{"compound": "amorphous form of InGaZnO₄", "system": "Zn atom (bonded to 5 O; 3.65 Å from the defect) at interstitial H (charge +1; as a hydroxyl; nearest metals Ga at 2.4 Å, In at 2.6 Å, Ga at 2.8 Å, Ga at 2.9 Å and Zn at 3.0 Å)", "method": "r²SCAN", "remark": "such values missed their lab check; a learned potential made the glass; includes a lasting rearrangement of the glass", "quadrupole coupling C_Q of ⁶⁷Zn [MHz]": -20.1, "field-gradient asymmetry η": 0.67}